compound & symmetry & theory & remark & C11 [GPa] & C12 [GPa] & C13 [GPa] & C33 [GPa] & C44 [GPa] \\
\hline
Bi₂S₂Te & I4/mmm, tetragonal & DFT (PBEsol) & doubtful: the cell is unstable against strain in DFT & 66.73 & 67.43 & 32.71 & 74.48 & -189.3 \\